DFT results

Task: estimate the r²SCAN+D3(BJ) result for a sheet of Lu2CNIBr (remark: doubtful).
Answer: work function 4.67 eV

Task: estimate the DFT (PBEsol) result for an atomically thin sheet of VAlTe4 (under an in-plane biaxial strain of -1.6%).
Answer: work function 4.79 eV

Q: What does DFT (r2SCAN) give for a sheet of NbSe2 (+1.5% biaxial strain in its plane)?
A: The work function is 5.75 eV.

Q: What does DFT (PBE) give for an atomically thin sheet of Nb2Se2STe (+2% in-plane uniaxial strain perpendicular to the shortest lattice vector, other dimensions fixed) (remark: doubtful)?
A: The work function is 5.27 eV.

Q: What does RPBE give for an atomically thin sheet of MoWO6 (under an in-plane biaxial strain of -0.75%) (remark: doubtful)?
A: The work function is 7.65 eV.

Q: What does rev-vdW-DF2 give for an atomically thin sheet of ZrTiPTe2?
A: The work function is 4.55 eV.

Q: What does DFT (PBE) give for an atomically thin sheet of PtTaS3Se (remark: doubtful)?
A: The work function is 4.89 eV.

Task: estimate the DFT (PBEsol) result for an atomically thin sheet of VHf2Se6.
Answer: work function 5.41 eV

Q: What does DFT (PBE) give for a sheet of TaSnSe4 (+2% biaxial strain in its plane)?
A: The work function is 5.43 eV.

Task: estimate the DFT (PBE) result for an atomically thin sheet of NbHfS4 (-1.2% uniaxial strain along the shortest lattice vector).
Answer: work function 5.41 eV

Q: What does rVV10 give for an atomically thin sheet of C (under an in-plane biaxial strain of +1.5%) (remark: doubtful)?
A: The work function is 4.42 eV.

Task: estimate the DFT (r2SCAN) result for an atomically thin sheet of Bi2ZrHfICl.
Answer: work function 4.40 eV